compound & symmetry & case & method & remark & result \\
\hline
YPtAuIn & F-43m & - & r²SCAN & - & electronic density of states near the Fermi level (within about 0.4 eV) 0.436 states/eV per atom \\
Zr₂Ta₃Ir (10-10) surface & P6₃/mmc & 4.8 Å thick film & r²SCAN & - & electronic density of states near the Fermi level (within about 0.2 eV) 1.312 states/eV per atom \\
La₃In₂Ga (10-10) surface & P-3m1 & 9.4 Å thick film & GGA-PBEsol & - & work function φ 3.16 eV \\
Ca₂VO₄ & - & slab cut parallel to the (010) plane, thickness t ≈ 14 Å (ordered-cell indices), Pb substitution at the outermost Ca sites & HSE & doubtful & electron affinity (EA) 3.57 eV \\
CaNi₄Al₈ & C2/m & neutral hydrogen interstitial, relative to the pure elements, supercell of 26 atoms & LDA & doubtful: it includes the strain energy of another functional's geometry & E_f -0.09 eV \\
YTi2Ir2 & I4/mmm & (100) surface, 4.2 Å film & LDA & doubtful: it includes the strain energy of another functional's geometry & specific surface energy 1.89 J/m² \\
Bi₂CN₁₇ & P1 & near configuration & HSE06+D3(BJ) & doubtful: it includes the strain energy of another functional's geometry & defect–defect interaction energy (negative if attractive) -1.593 eV \\
Au₂InSn (100) surface & Pmmn & 4.2 Å thick film & HSEsol & doubtful: it includes the strain energy of another functional's geometry & specific surface energy 0.77 J/m² \\